First-principles data

With r2SCAN+rVV10, we obtain for the reaction Zr* + F* + HCOOH(g) → Zr(HCOO)* + HF(g) at the added Zr atom (originally bonded to 6 F) on β-ZrF4(100) with one additional formula unit of ZrF4 (1.54 nm² slab cell) (remark: not checked against measurements) a reaction energy of the ligand's uptake of -0.42 eV.
Calculations on the reaction Hf(PMe3)* + PMe3(g) → Hf(PMe3)2* at a top Hf atom (originally bonded to 6 F; already out on the surface, 6.3 Å from its lattice site) on fluorinated m-HfO2(-111) with 18.3 F/nm² (for a reconstructed variant of the surface, lateral cell area 1.31 nm²) with ωB97M-V//r2SCAN+rVV10 (remark: not checked against measurements; a state may be metastable; the surface has many rebuilt forms, and lower ones may exist; the surface is metastable, as it has a lower form) yield a reaction energy of the ligand's uptake of -1.42 eV.